Simulation summary

At the DFT-r2SCAN level, TaP (tantalum monophosphide) [P-6m2] shows an electronic density of states near the Fermi level (within about 0.4 eV) of 0.164 states/eV per atom. According to optB88-vdW, a neutral Zr-site vacancy (next to 6 S) in ZrSSe [P-6m2] (24-site supercell, all Δμ = 0 relative to the elemental phases) (remark: doubtful: it includes the strain energy of another functional's geometry) has an E_f of 7.1 eV. At the MACE-MPA-0 (machine-learned potential) level, Ta2MoCo [Fm-3m] shows an enthalpy of formation of -0.2 eV/atom. At the r²SCAN+SOC level, Sb substituting for Ge in Si2CGe [P3m1] (1 in 9) (remark: doubtful: it includes the strain energy of another functional's geometry) shows a substitution energy of 1.9 eV. According to DFT-r2SCAN, a neutral In-site vacancy in Li3In [I4/mmm] (calculated in a cell of 32 atoms) has a mean radial shift ⟨Δr⟩ of the defect's first neighbours (negative if inward) of 0.028 Å and a largest displacement magnitude among host-lattice atoms of 0.097 Å. At the DFT-PBE level, an InGa2P3(010) slab [Imm2] (17.7 Å thick film) shows an IP of 5.1 eV. According to SevenNet-l3i5 (machine-learned potential), a (110) slab of purple plague (gold dialuminide) [Fm-3m] (10.7 Å thick film) has an E_surf of 1.0 J m⁻². According to GFN1-xTB (tight binding), an Al atom occupying a Si lattice site in SiC (carborundum) [I-4m2] ((001)-oriented, in-plane biaxial strain of +0.5%, 1 of 16 sites doped) has a calculated maximum bandgap in the neighbourhood of the Fermi energy of 1.769 eV and a calculated highest occupied to lowest unoccupied eigenvalue gap of 0.000 eV. Experiment gives undoped SiC (phase not stated) a band gap of 3.2 eV.